First-principles data

With HSE06, we obtain for C<sub>14</sub>H<sub>8</sub>N<sub>2</sub> in P2<sub>1</sub>/c, No. 14 a calculated smallest direct band-gap energy E<sub>g</sub>,dir of 3.44 eV and a calculated E<sub>g</sub>^SOC of 3.36 eV.
Calculations on La3MoO7 in Pmn21 with HSE06 yield a calculated smallest direct band-gap energy E<sub>g</sub>,dir of 1.62 eV.
Calculations on PbS<sub>3</sub>O<sub>10</sub> in Pbcn, No. 60 with HSE06 yield a calculated smallest direct band-gap energy E<sub>g</sub>,dir of 6.76 eV, a calculated E<sub>g</sub>^SOC of 5.88 eV and a calculated lowest direct bandgap including spin-orbit interaction of 5.92 eV.
With HSE06, we obtain for Tl<sub>2</sub>MnGaO<sub>6</sub> in P1, No. 1 a calculated smallest direct band-gap energy E<sub>g</sub>,dir of 1.25 eV and a calculated E<sub>g</sub>^SOC of 1.25 eV.
Calculations on MnTl2SiPo4 in I-42m with HSE06 yield a calculated smallest direct band-gap energy E<sub>g</sub>,dir of 0.52 eV.
With HSE06, we obtain for Li4ScCrO6 in C2 a calculated smallest direct band-gap energy E<sub>g</sub>,dir of 2.26 eV.
Calculations on Ni<sub>3</sub>O(OH)<sub>4</sub> in P-3m1, No. 164 with HSE06 yield a calculated smallest direct band-gap energy E<sub>g</sub>,dir of 4.67 eV.
Calculations on Na<sub>2</sub>NpO<sub>3</sub> in C2/m, No. 12 with r²SCAN+U yield a calculated smallest direct band-gap energy E<sub>g</sub>,dir of 2.07 eV and a calculated E<sub>g</sub>^SOC of 1.71 eV.
Calculations on C<sub>8</sub>H<sub>7</sub>N<sub>3</sub>O<sub>4</sub> in P-1, No. 2 with HSE06 yield a calculated smallest direct band-gap energy E<sub>g</sub>,dir of 3.41 eV and a calculated E<sub>g</sub>^SOC of 3.39 eV.
With HSE06, we obtain for Tl3Bi3PaSe8 in R-3m a calculated smallest direct band-gap energy E<sub>g</sub>,dir of 1.05 eV.
With r2SCAN, we obtain for K2Li4AsP in Pmm2 a calculated smallest direct band-gap energy E<sub>g</sub>,dir of 1.30 eV.
Calculations on GdInSe<sub>2</sub> in R-3m, No. 166 with HSE06 yield a calculated smallest direct band-gap energy E<sub>g</sub>,dir of 1.15 eV.
With r²SCAN+U, we obtain for CsCrAs<sub>2</sub>O<sub>7</sub> in P2<sub>1</sub>/c, No. 14 a calculated smallest direct band-gap energy E<sub>g</sub>,dir of 2.85 eV.
With HSE06, we obtain for CsK(SH)<sub>2</sub> in Pm, No. 6 a calculated smallest direct band-gap energy E<sub>g</sub>,dir of 4.20 eV and a calculated E<sub>g</sub>^SOC of 4.17 eV.
With HSE06, we obtain for CaZn<sub>2</sub>As<sub>2</sub> in P-3m1, No. 164 a calculated smallest direct band-gap energy E<sub>g</sub>,dir of 1.29 eV and a calculated E<sub>g</sub>^SOC of 1.20 eV.
Calculations on Hf(HPO<sub>3</sub>)<sub>2</sub> in P-3m1, No. 164 with r²SCAN+rVV10 yield a calculated smallest direct band-gap energy E<sub>g</sub>,dir of 5.47 eV and a calculated E<sub>g</sub>^SOC of 5.43 eV.